Calculated properties

Q: What does r2SCAN+U give for CaLa2FeO6 in P-1, no. 2?
A: The hydrostatic pressure coefficient of the energy gap is 25.1 meV/GPa, the calculated dE_g/d ln V is -3.52 eV, the calculated direct-gap volume deformation potential aV is -3.51 eV, the logarithmic derivative of the magnetic moment with respect to volume is 0.72 and the bulk modulus (K) is 140 GPa.